First-principles data

- Na2BiSbS3Te in Cm, 1 + 1 superlattice: DFT (PBE) average nearest-neighbor distance around Bi (CN = 6) 2.949 Å, average nearest-neighbor distance around Sb (CN = 6) 2.855 Å